DFT results

bare (111)-oriented copper surface, ordered monolayer of the alkyne C12H5F17 (R-C≡CH → RCC* + ½ H2, R = 1H,1H,2H,2H-perfluorodecyl), 2.6 molecules per nm², 1 per cell / BEEF-vdW on rev-vdW-DF2 geometries (remark: not checked against measurements) / per-molecule reaction energy ΔEr (from the uncoated surface and gaseous reactant, ΔEr < 0 favorable): -1.05 eV / WF of the uncoated surface: 4.99 eV